DFT results

Task: estimate the PBEsol result for Ge_Ta in α-Ta (remark: this method missed its lab check).
Answer: ΔE^f (hydrostatic, ΔV/V0 = -1.5%) -55 meV, ΔE^f (hydrostatic, ΔV/V0 = +1.5%) 50 meV, ΔEf at -2% biaxial strain in the (110) plane -111 meV, ΔEf at +2% biaxial strain in the (110) plane 30 meV, ΔE^f (σ ∥ [100], ε = -1%) -15 meV and ΔE^f (σ ∥ [100], ε = +1%) 3 meV

Task: estimate the HSE06 result for C_B in zinc blende BN (in its lowest form at each charge) (remark: not checked against measurements).
Answer: formation enthalpy change ΔHf of the defect (q = +1, EF = E_VBM) at -1.5% hydrostatic volumetric strain -47 meV, formation enthalpy change ΔHf of the defect (q = +1, EF = E_VBM) at +1.5% hydrostatic volumetric strain 46 meV, ΔEf at -2% biaxial strain in the (001) plane, lowest-energy defect orientation, q = +1, EF = E_VBM 11 meV, ΔEf at +2% biaxial strain in the (001) plane, lowest-energy defect orientation, q = +1, EF = E_VBM 278 meV, E_form(ε = -1%) − E_form(ε = 0), uniaxial σ ∥ [110], q = +1, EF = EV, lowest-energy orientation 29 meV and E_form(ε = +1%) − E_form(ε = 0), uniaxial σ ∥ [110], q = +1, EF = EV, lowest-energy orientation 71 meV

Q: What does HSE06 give for W_Al in sapphire (Al2O3) (in its lowest form at each charge) (remark: the supercell may bias an open shell's anisotropy; not checked against measurements)?
A: The formation enthalpy change ΔHf of the defect (q = +1, EF = E_VBM) at -1.5% hydrostatic volumetric strain is 216 meV, the formation enthalpy change ΔHf of the defect (q = +1, EF = E_VBM) at +1.5% hydrostatic volumetric strain is -207 meV, the change in defect formation energy at -2% biaxial strain in the (001) plane for charge state +1, with the Fermi level at the VBM is 493 meV, the change in defect formation energy at +2% biaxial strain in the (001) plane for charge state +1, with the Fermi level at the VBM is -275 meV, the E_form(ε = -1%) − E_form(ε = 0), uniaxial σ ∥ [100], q = +1, EF = EV, lowest-energy orientation is 80 meV and the E_form(ε = +1%) − E_form(ε = 0), uniaxial σ ∥ [100], q = +1, EF = EV, lowest-energy orientation is -63 meV.

Q: What does HSE06 give for Li_Zr in monoclinic ZrO2 (P21/c) (in its lowest form at each charge) (remark: a doubtful state; the supercell may bias an open shell's anisotropy; not checked against measurements)?
A: The change in defect formation energy at -1.5% volumetric strain under hydrostatic deformation, charge state 0 is 55 meV, the change in defect formation energy at +1.5% volumetric strain under hydrostatic deformation, charge state 0 is -42 meV, the strain-induced shift in formation energy under -2% in-plane biaxial strain on (001), charge state q = 0 is 24 meV, the strain-induced shift in formation energy under +2% in-plane biaxial strain on (001), charge state q = 0 is -135 meV, the strain-induced shift in formation energy for charge state q = 0, uniaxial stress along [100], ε = -1% is 67 meV and the strain-induced shift in formation energy for charge state q = 0, uniaxial stress along [100], ε = +1% is -65 meV.

Q: What does HSE06 give for the C_O-F_i associate in α-quartz SiO2 (in its lowest form at each charge) (remark: the supercell may bias an open shell's anisotropy; not checked against measurements)?
A: The change in defect formation energy at -1.5% volumetric strain under hydrostatic deformation, charge state 0 is 58 meV, the change in defect formation energy at +1.5% volumetric strain under hydrostatic deformation, charge state 0 is -52 meV, the strain-induced shift in formation energy under -2% in-plane biaxial strain on (001), charge state q = 0 is 167 meV, the strain-induced shift in formation energy under +2% in-plane biaxial strain on (001), charge state q = 0 is -135 meV, the ΔE_form (-1% strain, uniaxial stress ∥ [100], q = 0, most stable orientation) is 18 meV and the ΔE_form (+1% strain, uniaxial stress ∥ [100], q = 0, most stable orientation) is -58 meV.

Task: estimate the HSE06 result for interstitial Os in diamond cubic Si (Fd-3m) (in its lowest form at each charge).
Answer: formation enthalpy change ΔHf of the defect (q = -1, EF = E_VBM) at -1.5% hydrostatic volumetric strain -13 meV and formation enthalpy change ΔHf of the defect (q = -1, EF = E_VBM) at +1.5% hydrostatic volumetric strain 14 meV

Task: estimate the HSE06 result for Mn_Hf in m-HfO2 (in its lowest form at each charge) (remark: the supercell may bias an open shell's anisotropy; not checked against measurements).
Answer: formation enthalpy change ΔHf of the defect (q = -2, EF = E_VBM) at -1.5% hydrostatic volumetric strain 97 meV, formation enthalpy change ΔHf of the defect (q = -2, EF = E_VBM) at +1.5% hydrostatic volumetric strain -75 meV, change in defect formation energy at -2% biaxial strain in the (001) plane for charge state -2, with the Fermi level at the VBM 282 meV, change in defect formation energy at +2% biaxial strain in the (001) plane for charge state -2, with the Fermi level at the VBM -233 meV, formation energy relative to the unstrained crystal at -1% strain under [100] uniaxial stress, charge -2, Fermi energy at the valence band edge 98 meV and formation energy relative to the unstrained crystal at +1% strain under [100] uniaxial stress, charge -2, Fermi energy at the valence band edge -100 meV

Q: What does HSE06 give for Fe_Mg in MgO (Fm-3m) (in its lowest form at each charge) (remark: the supercell may bias an open shell's anisotropy; not checked against measurements)?
A: The formation enthalpy change ΔHf of the defect (q = +1, EF = E_VBM) at -1.5% hydrostatic volumetric strain is 9 meV, the formation enthalpy change ΔHf of the defect (q = +1, EF = E_VBM) at +1.5% hydrostatic volumetric strain is -7 meV, the ΔEf at -2% biaxial strain in the (001) plane, lowest-energy defect orientation, q = +1, EF = E_VBM is 68 meV, the ΔEf at +2% biaxial strain in the (001) plane, lowest-energy defect orientation, q = +1, EF = E_VBM is 15 meV, the E_form(ε = -1%) − E_form(ε = 0), uniaxial σ ∥ [110], q = +1, EF = EV, lowest-energy orientation is 36 meV and the E_form(ε = +1%) − E_form(ε = 0), uniaxial σ ∥ [110], q = +1, EF = EV, lowest-energy orientation is 42 meV.

Q: What does PBEsol give for Zn_Ti in α-Ti (remark: this method missed its lab check)?
A: The ΔE^f (hydrostatic, ΔV/V0 = -1.5%) is -43 meV, the ΔE^f (hydrostatic, ΔV/V0 = +1.5%) is 41 meV, the ΔEf at -2% biaxial strain in the (001) plane is -94 meV, the ΔEf at +2% biaxial strain in the (001) plane is 76 meV, the ΔE^f (σ ∥ [100], ε = -1%) is -11 meV and the ΔE^f (σ ∥ [100], ε = +1%) is 15 meV.

Q: What does HSE06 give for the B_Ge-P_Si associate in zinc blende Si0.5Ge0.5 (an ordered alloy, in its lowest form at each charge) (remark: not checked against measurements)?
A: The change in defect formation energy at -1.5% volumetric strain under hydrostatic deformation, charge state 0 is -197 meV, the change in defect formation energy at +1.5% volumetric strain under hydrostatic deformation, charge state 0 is 188 meV, the strain-induced shift in formation energy under -2% in-plane biaxial strain on (001), charge state q = 0 is -344 meV, the strain-induced shift in formation energy under +2% in-plane biaxial strain on (001), charge state q = 0 is 318 meV, the strain-induced shift in formation energy for charge state q = 0, uniaxial stress along [110], ε = -1% is -81 meV and the strain-induced shift in formation energy for charge state q = 0, uniaxial stress along [110], ε = +1% is 78 meV.

Task: estimate the HSE06 result for the V_O-H_i associate in alpha-quartz GeO2 (P3121) (in its lowest form at each charge) (remark: not checked against measurements).
Answer: formation enthalpy change ΔHf of the defect (q = -1, EF = E_VBM) at -1.5% hydrostatic volumetric strain -42 meV, formation enthalpy change ΔHf of the defect (q = -1, EF = E_VBM) at +1.5% hydrostatic volumetric strain 44 meV, change in defect formation energy at -2% biaxial strain in the (001) plane for charge state -1, with the Fermi level at the VBM -54 meV, change in defect formation energy at +2% biaxial strain in the (001) plane for charge state -1, with the Fermi level at the VBM 47 meV, E_form(ε = -1%) − E_form(ε = 0), uniaxial σ ∥ [100], q = -1, EF = EV, lowest-energy orientation -13 meV and E_form(ε = +1%) − E_form(ε = 0), uniaxial σ ∥ [100], q = -1, EF = EV, lowest-energy orientation -11 meV

Task: estimate the HSE06 result for Fe on Ti's site in anatase TiO2 (I41/amd) (in its lowest form at each charge) (remark: the supercell may bias an open shell's anisotropy; a charge isn't stable at this strain; not checked against measurements).
Answer: formation enthalpy change ΔHf of the defect (q = -2, EF = E_VBM) at -1.5% hydrostatic volumetric strain 99 meV

Q: What does HSE06 give for N_i in beta-Si3N4 (in its lowest form at each charge) (remark: not checked against measurements)?
A: The formation enthalpy change ΔHf of the defect (q = -1, EF = E_VBM) at -1.5% hydrostatic volumetric strain is 176 meV, the formation enthalpy change ΔHf of the defect (q = -1, EF = E_VBM) at +1.5% hydrostatic volumetric strain is -181 meV, the E_form(ε = -1%) − E_form(ε = 0), uniaxial σ ∥ [100], q = -1, EF = EV, lowest-energy orientation is -60 meV and the E_form(ε = +1%) − E_form(ε = 0), uniaxial σ ∥ [100], q = -1, EF = EV, lowest-energy orientation is -201 meV.

Task: estimate the HSE06 result for Na_Al in wurtzite AlN (P63mc) (in its lowest form at each charge) (remark: not checked against measurements).
Answer: change in defect formation energy at -1.5% volumetric strain under hydrostatic deformation, charge state 0 194 meV, change in defect formation energy at +1.5% volumetric strain under hydrostatic deformation, charge state 0 -195 meV, strain-induced shift in formation energy under -2% in-plane biaxial strain on (001), charge state q = 0 341 meV, strain-induced shift in formation energy under +2% in-plane biaxial strain on (001), charge state q = 0 -425 meV, ΔE_form (-1% strain, uniaxial stress ∥ [100], q = 0, most stable orientation) 62 meV and ΔE_form (+1% strain, uniaxial stress ∥ [100], q = 0, most stable orientation) -75 meV

Q: What does PBEsol give for Ga_Co in fluorite-type CoSi2 (Fm-3m) (remark: not checked against measurements)?
A: The ΔE^f (hydrostatic, ΔV/V0 = -1.5%) is 176 meV, the ΔE^f (hydrostatic, ΔV/V0 = +1.5%) is -175 meV, the ΔEf at -2% biaxial strain in the (001) plane is 192 meV, the ΔEf at +2% biaxial strain in the (001) plane is -188 meV, the ΔE^f (σ ∥ [100], ε = -1%) is 28 meV and the ΔE^f (σ ∥ [100], ε = +1%) is -28 meV.

Q: What does RPBE give for Mn_Co in α-Co (remark: this method missed its lab check)?
A: The ΔE^f (hydrostatic, ΔV/V0 = -1.5%) is 7 meV, the ΔE^f (hydrostatic, ΔV/V0 = +1.5%) is -11 meV, the ΔEf at -2% biaxial strain in the (001) plane is 43 meV, the ΔEf at +2% biaxial strain in the (001) plane is -71 meV, the ΔE^f (σ ∥ [100], ε = -1%) is 8 meV and the ΔE^f (σ ∥ [100], ε = +1%) is -8 meV.